At the LDA level, the (110) face of TeTi in Pnma, No. 62 (9.7 Å slab) shows a calculated energy gap of 0.00 eV.
According to HSE06, the (100) surface of Y2Au2Bi in P4/mbm (3.9 Å film) has a calculated energy gap of 0.00 eV.
At the PBEsol level, the (110) face of MoTa in I4/mmm, No. 139 (4.8 Å slab) shows a calculated energy gap of 0.00 eV.
At the optB88-vdW level, AgHgIS in Pmma, No. 51 (remark: doubtful: it relaxed to a cell whose proportions differ from the given one's by over 8%) shows a calculated energy gap of 1.11 eV.
At the TASK level, AuBrGaI3 in P1, No. 1 shows a calculated energy gap of 2.91 eV.
According to HSE06, Al5NAs4 in Cm has a calculated energy gap of 1.29 eV.
According to HSE06, the (100) face of AgNbSe3 in Cmcm, No. 63 (3.5 Å slab) has a calculated energy gap of 1.44 eV.
At the r2SCAN level, Ca4NiS6 in R-3c, No. 167 shows a calculated energy gap of 0.51 eV.
According to HSE06+D3, AsBi3Cl4Te4 in Cm, No. 8 has a calculated energy gap of 1.46 eV.
According to HSE12s, Sc7Co2S2 in Imm2 has a calculated energy gap of 0.00 eV.
At the HSE06 level, the (0001) face of IrNi3Pt3 in R-3, No. 148 (8.6 Å slab) shows a calculated energy gap of 0.00 eV.
According to HSE03+SOC, W5MoAlNi in Pmm2 has a calculated energy gap of 0.00 eV.
At the SG4 level, the (001) face of AsCdNa in Pnma, No. 62 (8.0 Å slab) shows a calculated energy gap of 0.19 eV.
According to HSE06, a thin (11-20)-oriented layer of CaIrLa2 (thickness: approx. 8 Å, indexing: ordered cell, substitution: Sr for outermost Ca) has a calculated energy gap of 0.00 eV.
At the HSE06 level, Fe3MnNi4 in I4/mmm, No. 139 shows a calculated energy gap of 0.00 eV.
According to HSE06, the (010) face of La6S2SbTe3 in C2/m, No. 12 (13.0 Å slab) has a calculated energy gap of 0.00 eV.